Simulation summary

reaction SiH₂F(SiH₃) + H₂O → SiH₂F(OH) + SiH₄ in aqueous solution, un-ionized molecules at 1 M in pure water, without explicit solvation; ωB97M-V/SMD//B3LYP-D4 (remark: checked against only a few measurements); change in Gibbs energy on reaction at 25 °C -121.2 kJ/mol; electronic energy of reaction -107.8 kJ/mol
reaction H₂O₂ + SiHF₂(OH) → H₂O + SiF₂(OH)₂ in aqueous solution, un-ionized molecules at 1 M in pure water, without explicit solvation; ωB97M-V/C-PCM//B3LYP-D4 (remark: checked against only a few measurements); change in Gibbs energy on reaction at 25 °C -441.3 kJ/mol
the aqueous reaction H2O + Si(GeH3)3(OSiH3) → Si(OH)(GeH3)2(OSiH3) + GeH4, undissociated molecules at 1 mol/L in pure water, no explicit solvent; r²SCAN-D4/SMD//B3LYP-D4 (remark: checked against only a few measurements); change in Gibbs energy on reaction at 25 °C -81.2 kJ/mol
reaction H₂O + Si(OSiH₃)₄ → SiH₃(OH) + Si(OH)(OSiH₃)₃ in aqueous solution, un-ionized molecules at 1 M in pure water, without explicit solvation; LC-ωPBE-D3(BJ)/SMD//B3LYP-D4 (remark: checked against only a few measurements); change in Gibbs energy on reaction at 25 °C 10.4 kJ/mol
reaction NH₃ + Si(OH)₂(GeH₃)₂ → Si(OH)₂(NH₂)(GeH₃) + GeH₄ in aqueous solution, un-ionized molecules at 1 M in pure water, without explicit solvation; LC-ωPBE-D3(BJ)/SMD//B3LYP-D4 (remark: checked against only a few measurements); change in Gibbs energy on reaction at 25 °C -57.8 kJ/mol
reaction HCl + GaCl₂(NH₂)(H₂O) → NH₃ + GaCl₃(H₂O) in aqueous solution, un-ionized molecules at 1 M in pure water, without explicit solvation; ωB97M-V/C-PCM//B3LYP-D4 (remark: checked against only a few measurements); change in Gibbs energy on reaction at 25 °C -2.3 kJ/mol
the aqueous reaction PH(O)(OCH2CH3)2 + H2O → CH3CH2OH + PH(O)(OH)(OCH2CH3), undissociated molecules at 1 mol/L in pure water, no explicit solvent; r²SCAN-D4/SMD//B3LYP-D4 (remark: checked against only a few measurements); change in Gibbs energy on reaction at 25 °C -3.9 kJ/mol
HF + Sc(OH)₂(NHSc(OH)₂(H₂O))(H₂O) → Sc(OH)₂(NH₂)(H₂O) + ScF(OH)₂(H₂O) in aqueous solution, un-ionized molecules at 1 M in pure water, without explicit solvation; ωB97M-V/SMD//B3LYP-D4 (remark: checked against only a few measurements; the continuum hydrates HF too weakly); change in Gibbs energy on reaction at 25 °C -114.1 kJ/mol; electronic energy of reaction -104.5 kJ/mol
reaction HF + Si(OH)₂(NH₂)₂ → NH₃ + SiF(OH)₂(NH₂) in aqueous solution, un-ionized molecules at 1 M in pure water, without explicit solvation; PBE0-D3(BJ)/SMD//B3LYP-D4 (remark: checked against only a few measurements; the continuum hydrates HF too weakly); change in Gibbs energy on reaction at 25 °C -82.2 kJ/mol
solution reaction HF + P(O)(OH)₂(OP(O)(OH)₂) → P(O)F(OH)₂ + H₃PO₄ (solvent: water), un-ionized molecules at 1 M in pure water, without explicit solvation; DLPNO-CCSD(T)/CBS//B3LYP-D4 plus ωB97M-V/SMD solvation (remark: checked against only a few measurements; the continuum hydrates HF too weakly); change in Gibbs energy on reaction at 25 °C -33.8 kJ/mol
reaction H₂O₂ + SiH(SiH₃)₃ → H₂O + SiH(SiH₃)₂(OSiH₃) in aqueous solution, un-ionized molecules at 1 M in pure water, without explicit solvation; ωB97M-V/C-PCM//B3LYP-D4 (remark: checked against only a few measurements); change in Gibbs energy on reaction at 25 °C -480.0 kJ/mol
reaction H₂O + SiH₃(NHSiH₃) → SiH₃(NH₂) + SiH₃(OH) in aqueous solution, un-ionized molecules at 1 M in pure water, without explicit solvation; DLPNO-CCSD(T)/CBS//B3LYP-D4 plus ωB97M-V/SMD solvation (remark: checked against only a few measurements); change in Gibbs energy on reaction at 25 °C -27.7 kJ/mol
reaction H₂O + GeHF(SiH₃)₂ → GeHF(OH)(SiH₃) + SiH₄ in aqueous solution, un-ionized molecules at 1 M in pure water, without explicit solvation; r²SCAN-D4/SMD//B3LYP-D4 (remark: checked against only a few measurements); change in Gibbs energy on reaction at 25 °C -31.5 kJ/mol
reaction in water with reactants H₃PO₄ and Ge(OH)₃(SGeH₃) and products P(O)(OH)₂(OGe(OH)₃) and SH(GeH₃), un-ionized molecules at 1 M in pure water, without explicit solvation; PBE0-D3(BJ)/SMD//B3LYP-D4 (remark: checked against only a few measurements); change in Gibbs energy on reaction at 25 °C 14.5 kJ/mol
the aqueous reaction H4F2O3Si3 (SMILES F[Si]1(F)O[SiH2]O[SiH2]O1) + H2O → SiF2(OH)(OSiH2OSiH2OH), undissociated molecules at 1 mol/L in pure water, no explicit solvent; ωB97M-V/C-PCM//B3LYP-D4 (remark: checked against only a few measurements); change in Gibbs energy on reaction at 25 °C 2.7 kJ/mol
solution reaction H₂O + Nb(O)(OH)₂(NHNb(O)(OH)₂) → Nb(O)(OH)₂(NH₂) + Nb(O)(OH)₃ (solvent: water), un-ionized molecules at 1 M in pure water, without explicit solvation; DLPNO-CCSD(T)/CBS//B3LYP-D4 plus ωB97M-V/SMD solvation (remark: checked against only a few measurements); change in Gibbs energy on reaction at 25 °C -69.5 kJ/mol